formula  symmetry  case  method  remark  result
MnAlSi₂  Cmcm  -  PET-MAD, harmonic, on a structure that the potential relaxed and DFT didn't  -  lowest Γ-point optical phonon frequency from a machine-learned potential (negative if imaginary) 193 cm-1; highest Γ-point phonon frequency without LO-TO splitting (machine-learning potential) 417 cm-1; minimum phonon frequency over cell-doubling q-points with a machine-learned interatomic potential (negative values denote imaginary frequencies) 109 cm-1; most negative phonon frequency (MLIP, 0 if no imaginary modes) 0 cm-1; upper limit of the phonon spectrum predicted by an ML potential 449 cm-1; average phonon frequency from a machine-learning interatomic potential 297 cm-1
Ca₃MoO₅  Pnma  -  r²SCAN  -  enthalpy of formation -2.80 eV atom⁻¹
PrCoH  I4₁/amd  -  r²SCAN  4f moments left out  maximum atomic magnetic moment μ_max 1.76 μ_B; μ_0M 0.28 T; modulus of the electron spin polarization P(E_F) 10 %; min(E_non-FM) − E_FM 11 meV per magnetic atom
BiTiSiO₅  P4/nmm  -  r²SCAN+U+rVV10  -  ρ 4.87 g/cm³; decomposition energy (negative if stable) 335 meV atom⁻¹; density of states at the Fermi level 0.11 per eV per atom
Ti₂(CN₂)N₂  C2/m  -  r²SCAN+rVV10  -  calculated bandgap energy 0.96 eV
Mo₂CrB₂ (201) surface  P4/mbm  non-spin-polarized  GGA-PBEsol  -  specific surface energy 3.31 J/m^2
CuRu₃O₁₂  R3c  -  r²SCAN+U  the magnetic order is undecided  maximum atomic magnetic moment μ_max 0.15 μ_B; μ_0M 0.04 T
chalcopyrite magnesium germanium arsenide  -  carriers: electrons  HSE  -  minimum eigenvalue of the electron effective mass tensor at the HSE06 level 0.11 m_e; HSE06 electron effective mass along the heaviest direction 0.12 m_e; assured electron DOS mass m_de calculated with the HSE06 hybrid functional 0.11 m_e; n-type Fermi surface complexity factor N_v*K* from HSE06 0.9; assured electron complexity factor (HSE06) 0.9; smallest HSE06 direct gap between the first and second conduction bands near the band edge 0.22 eV